Simulation summary

LDA predicts that a (010) slab of Cd3ZnS2Se2 (space group Cm) (4.2 Å film) (remark: doubtful: it includes the strain energy of another functional's geometry) has a surface energy of 0.4 J/m2. Experimentally, SiO2 (amorphous) has an electron mass of 0.5 m_e (film, tunnelling effective mass, thermally grown thin oxide, Fowler-Nordheim tunnelling). LDA predicts that SiO2 (space group P6222) has a mean electron effective mass of 0.53 m_e. PBE+rVV10L gives a (110) slab of CoSbO4 (space group Imma) (6.3 Å film) an ionization energy of 5.8 eV. LDA predicts that a 2D slab of HfSSe (space group P3m1) (1 layer) has a calculated smallest direct gap of 1.432 eV. rev-vdW-DF2 predicts that the P_Se defect (site 2 of 2) in PtPdSe4 (space group P2_1/c) (1 in 16) has a substitution energy of -0.2 eV. LDA gives PbSnSTe (space group P4/mmm) a lattice constant a of 4.286 Å, a lattice constant c of 6.115 Å, a density of 7.179 g/cm³, a mean distance to the nearest neighbour of 3.030 Å and a mean distance from Te to its 6 nearest neighbours of 3.039 Å. optB88-vdW predicts that the neutral Li_i defect in Ba2ZrTiO6 (space group Cm) (30-atom cell, from the pure elements) (remark: doubtful: it includes the strain energy of another functional's geometry) has a formation energy of 1.3 eV. PBEsol predicts that a (11-20) slab of HfTaNbC3 (space group P3m1) (8.0 Å film) has a density of states within about 0.2 eV of the Fermi level of 0.359 states/eV per atom. PBE gives YMn6SnGe5 (space group P-6m2) a volume of 15 Å³/atom. PBEsol gives a (010) slab of CoFe (space group Cmmm) (6.0 Å film) a density of states within about 0.2 eV of the Fermi level of 0.888 states/eV per atom, a spin polarisation near the Fermi level of -57.23 % and a largest spin moment on one atom of 2.738 μB. HSE06@PBE predicts that a (100) slab of GaAl4As5 (space group Imm2) (8.0 Å film) has an electron affinity of 3.9 eV. PBE+D3(BJ) gives the Cu_Mg defect in perovskite potassium magnesium fluoride (space group Pm-3m) (25% Cu) a calculated widest gap near the Fermi level of 4.481 eV and a calculated gap between filled and empty levels of 0.000 eV. PBEsol predicts that Sn2SiGe3N8 (space group Pm) has a shear modulus (Hill average) of 59.13 GPa, a Young's modulus (Hill average) of 152.8 GPa, a highest zone-centre vibration of the computed cell of 913.2 cm⁻¹, an energy of mixing from SnGe2N4 and SnSi2N4 in the Pm structure of 11.07 meV/atom, a Poisson's ratio (Hill average) of 0.292 and a Vickers hardness (empirical estimate) of 8.929 GPa. PBE gives TiPtSi2 (space group Pmn2_1) a density of states within about 0.2 eV of the Fermi level of 0.353 states/eV per atom. PBE+D3(BJ) predicts that the neutral In_Se defect in In4Te2SeS (space group P3m1) (32-atom cell, from the pure elements) (remark: doubtful) has a formation energy of 2.5 eV. Measurements on MgO (Fm-3m) find a bulk modulus of 160 GPa (periclase, isothermal). PBEsol predicts that MgO (magnesium oxide) has a bulk modulus of 152 GPa.